At the PBEsol ΔSCF on r2SCAN+rVV10 geometries level, a surface Si atom (bonded to 3 Si, and to N of the adsorbate; 0.4 Å below the adsorbate-free surface's top heavy atom; one of 2 alike) beside intact adsorbed SiH2(NMe2)2 on bare (100)-oriented silicon surface with asymmetric dimers in a primitive (2×2) pattern (at a coverage of 0.85/nm²) (remark: its lab check passed, but had no case like this; partly dissociated, with a bond stretched by over 18%) shows a core-level Si 2p3/2 binding energy (from the vacuum level of the adsorbate-free surface, calibrated to one measured line) of 104.93 eV and a core-level Si 2p3/2 binding-energy shift (relative to the substrate's own line) of 0.59 eV.